We ran TASK on r2SCAN geometries on the P-4m2 phase of Si3Ge with indium substituted for 0.521% of its silicon atoms (1.9×10²⁰ dopants per cm³) (long-range-ordered alloy, q = 0 dopant with periodic images, nearest neighbors 2 Si and 2 Ge, r2SCAN lattice of the undoped host, site point group mm2, no SOC) (remark: not checked against measurements; another form is close in energy, and other methods may prefer it) and found that its Fermi level below the valence band edge (undoped host with as many holes in jellium) is 0.138 eV.
When InAlP2 (P-4m2) with Mg on 6.25% of the In sites (6.8×10²⁰ cm⁻³) (ordered alloy, periodic array of neutral dopants, at the undoped r2SCAN lattice, no spin-orbit coupling) is calculated with HSE06 on r2SCAN geometries (remark: not checked against measurements), the Fermi level below the valence band edge (undoped host with as many holes in jellium) is 0.233 eV.